DFT results

* ScTiV$_2$P$_2$ (space group #107): LDA density of states within about 0.2 eV of the Fermi level 0.399 states/eV per atom
* YCuPb5 (space group P4/mmm): PBEsol density of states within about 0.2 eV of the Fermi level 0.469 states/eV per atom